| compound | case | functional | remark | core-level O 1s binding-energy shift (relative to its element's mean in the defect-free film) [eV] |
|---|---|---|---|---|
| non-crystalline In–Ga–Zn oxide with [In]:[Ga]:[Zn] = 2:1:2 | O atom (neighbours Ga at 1.88 Å (which has 5 O), Zn at 2.04 Å (4 O), In at 2.18 Å (4 O), In at 2.25 Å (6 O); 2.43 Å from the defect) at an O vacancy (charge +2; the missing O was bonded to 2 In and 1 Zn; nearest metals In at 1.7 Å, In at 2.4 Å, Zn at 2.8 Å, Ga at 3.1 Å and Zn at 3.5 Å) | r²SCAN ΔSCF | not checked against measurements; a learned potential made the glass; without the cell's charged background, about 0.2 eV higher per unit of positive charge | 0.72 |